HSE06 gives Cd on C's site in C (Fd-3m) (charge -1, spin 1/2, about C3v symmetry, nucleus: Cd with 12 C at 1.90 to 2.60 Å, part of the defect, 1.94 Å from the atom with the most spin) (remark: the isotropic part lacks core polarization) a principal ¹¹¹Cd hyperfine value (smallest in size) of 2.85 MHz, a principal ¹¹¹Cd hyperfine value (middle in size) of 491 MHz and a principal ¹¹¹Cd hyperfine value (largest in size) of 491 MHz.